Calculated properties

Q: What does TASK give for MnNa$_3$H$_6$ in R$\bar{3}$?
A: The largest local spin magnetic moment μ$_{spin}$ is 3.698 μB.

Task: estimate the r2SCAN+rVV10 result for CoPd$_2$Cs$_2$S$_4$ in Fmmm.
Answer: largest local spin magnetic moment μ$_{spin}$ 1.087 μB

Q: What does DFT-PBEsol give for PuCl3 in P63/m (+1.5% biaxial strain in the (0001) plane)?
A: The largest local spin magnetic moment μ$_{spin}$ is 4.737 μB, the strain energy is 1.726 meV atom⁻¹ and the ⟨σ$_∥$⟩ (tension positive) is 0.696 GPa.

Task: estimate the DFT-HSE06 result for ErOF in P4/nmm.
Answer: largest local spin magnetic moment μ$_{spin}$ 2.971 μB

Q: What does DFT-r2SCAN give for MnZn$_2$I$_6$ in P$\bar{3}$1m?
A: The largest local spin magnetic moment μ$_{spin}$ is 4.451 μB.

Q: What does optB88-vdW give for GaV$_3$O$_8$ in Cm?
A: The largest local spin magnetic moment μ$_{spin}$ is 0.887 μB.

Task: estimate the AM05+SOC result for CuBeF$_4$ in P2$_1$/c.
Answer: largest local spin magnetic moment μ$_{spin}$ 0.706 μB and maximum absolute local orbital moment 0.081 μB

Q: What does DFT-r2SCAN give for MnS$_2$ in R$\bar{3}$m?
A: The largest local spin magnetic moment μ$_{spin}$ is 3.108 μB.
In experiments on MnS2 (pyrite, Pa-3), the ordered moment is 5 μB (for Mn).